Simulation summary

The Sb primary knock-on atom (PKA) in GaSb (gallium antimonide) (space group #216) (bonded to 4 Ga, 144-atom cell at 0 K, kicked along [1 0.08 0.09], 55° from pointing at a bonded neighbour, on a line that passes 1.6 Å from the Ga atom 4.8 Å ahead) was studied in r2SCAN molecular dynamics (remark: not checked against measurements; the atoms were still rearranging at a trajectory's end; from the kinematics of one head-on collision with a free atom), where its minimum incident H ion energy to transfer the threshold displacement energy (any surviving defect) equals 384 eV, its minimum incident He ion energy to transfer the threshold displacement energy (any surviving defect) equals 101 eV, its minimum incident B ion energy to transfer the threshold displacement energy (any surviving defect) equals 41.7 eV, its minimum incident F ion energy to transfer the threshold displacement energy (any surviving defect) equals 26.8 eV, its minimum incident Ar ion energy to transfer the threshold displacement energy (any surviving defect) equals 16.8 eV and its minimum incident As ion energy to transfer the threshold displacement energy (any surviving defect) equals 13.3 eV.